{"formula": "Mo substituting for Al at the Σ3 (111)[1-10] symmetric tilt grain boundary in CsCl-type RuAl", "case": "substituting on the most open Al site, one solute atom per 0.62 nm²", "xc": "r²SCAN", "remark": "not checked against measurements", "segregation energy from a substitutional site in bulk RuAl (negative if bound) [eV]": 0.64}